{"compound": "C6H12N2O8S2", "space_group": "P-1, #2", "method": "r²SCAN+rVV10 shifted to the HSE06 gap", "long-wavelength refractive index": 1.64, "high-frequency dielectric constant": 2.70, "real part of the complex refractive index at 589 nm": 1.67, "long-wavelength Δn": 0.145, "Δn(589 nm)": 0.162, "νd": 39}
{"compound": "C6H6N4O3Pb", "space_group": "P-1, #2", "method": "r²SCAN+rVV10 shifted to the HSE06 gap", "long-wavelength refractive index": 1.93, "high-frequency dielectric constant": 3.72, "real part of the complex refractive index at 589 nm": 1.99, "long-wavelength Δn": 0.434, "Δn(589 nm)": 0.487, "νd": 20}
{"compound": "CsRb(BF4)2", "space_group": "R-3m, #166", "method": "r²SCAN shifted to the HSE06 gap", "long-wavelength refractive index": 1.37, "high-frequency dielectric constant": 1.87, "real part of the complex refractive index at 589 nm": 1.37, "long-wavelength Δn": 0.001, "Δn(589 nm)": 0.001, "νd": 130}
{"compound": "FrNd(SO4)2", "space_group": "P-3, #147", "method": "r²SCAN shifted to the HSE06 gap", "long-wavelength refractive index": 1.56, "high-frequency dielectric constant": 2.43, "real part of the complex refractive index at 589 nm": 1.57, "long-wavelength Δn": 0.016, "Δn(589 nm)": 0.016, "νd": 66}
{"compound": "MnGeO4", "space_group": "I41md", "method": "r²SCAN+U shifted to the HSE06 gap", "long-wavelength refractive index": 2.38, "high-frequency dielectric constant": 5.67, "real part of the complex refractive index at 589 nm": 2.51, "long-wavelength Δn": 0.160, "Δn(589 nm)": 0.169, "photon energy hν at the 1 per micron onset of direct absorption [eV]": 3.23}
{"compound": "CsNaLiP", "space_group": "R3m, #160", "method": "r²SCAN+rVV10 shifted to the HSE06 gap", "long-wavelength refractive index": 2.50, "high-frequency dielectric constant": 6.24, "real part of the complex refractive index at 589 nm": 3.03, "long-wavelength Δn": 0.114, "Δn(589 nm)": 0.373, "photon energy hν at the 1 per micron onset of direct absorption [eV]": 0.81}
{"compound": "NaLi2IBr2", "space_group": "Cmc21, #36", "method": "r²SCAN+rVV10 shifted to the HSE06 gap", "long-wavelength refractive index": 1.70, "high-frequency dielectric constant": 2.88, "real part of the complex refractive index at 589 nm": 1.73, "long-wavelength Δn": 0.010, "Δn(589 nm)": 0.011, "νd": 33}
{"compound": "CeY3S6", "space_group": "P21/m, #11", "method": "r²SCAN shifted to the HSE06 gap", "long-wavelength refractive index": 2.37, "high-frequency dielectric constant": 5.62, "real part of the complex refractive index at 589 nm": 2.47, "long-wavelength Δn": 0.027, "Δn(589 nm)": 0.026, "photon energy hν at the 1 per micron onset of direct absorption [eV]": 3.21}